Calculated properties

| Crystal | Case | Theory | Remark | Transition-state energy relative to the separated reactants [eV] | Activation barrier from the adsorbed state [eV] |
|---|---|---|---|---|---|
| a-SiO2 slab with 4.1 surface OH per nm² | reaction [C4H7O2]* + Ru(EtCp)2 → EtCp* + [C4H7O2]Ru(EtCp) (Ru(EtCp)2 = bis(ethylcyclopentadienyl)ruthenium) at a full inhibitor layer of butanoic acid (bound by nPrCOOH + OH* → C4H7O2* + H2O; 3.4 per nm²), less one molecule per cell,, A = 1.45 nm² per cell | ωB97M-V//r2SCAN+rVV10 | not checked against measurements; from a constrained structure, not a true saddle; one patch of a glass that a learned potential made; the slab has a lower form | 3.12 | 4.03 |